DFT results

According to PBEsol with a finer k-mesh on r2SCAN+rVV10 geometries, a ferroelectric Pca2_1 Hf$_{0.5}$Zr$_{0.5}$O$_2$(001) film sandwiched between Ti-terminated TiN(111) electrodes under short-circuit conditions (8 cation planes thick, ordered alloy, rock-salt TiN strained to fit the film, abrupt single-domain model, polarization counted from cubic fluorite, with W in place of all the outermost cations and 1 O added for each outermost cation at its top interface) (remark: not checked against measurements) has an up-polarity energy with respect to down polarity of -1.20 J/m2.